Compound & Space group & measured & Theory & Formation enthalpy [eV per atom] \\
\hline
β-TeO2 & Pbca & formation enthalpy = -77.1 kcal/mol (tellurite) & r2SCAN+rVV10 & -1.11 \\
NiBSb₂ & P-4m2 & - & r2SCAN+rVV10 & -0.07 \\
CaZn2O3 & Pnma & - & r²SCAN & -2.04 \\
CrMo₄O₁₅ & P1 & - & r2SCAN+rVV10 & -1.98 \\
Ag2SiO5 & I41/a & - & r²SCAN & -0.97 \\
MgPNS₂ & Cmc2₁ & - & r2SCAN+rVV10 & -0.75 \\
AuAlWO6 & P222 & - & r²SCAN & -1.92 \\
NiO₂ & Pnnm & - & r²SCAN & -0.79 \\